DFT results

RuSeS (P2_13) | DFT (r2SCAN) | strongest infrared line 361 cm-1 | strongest infrared line's intensity 482 km/mol | total infrared intensity 1014 km/mol | highest polar longitudinal frequency 382 cm-1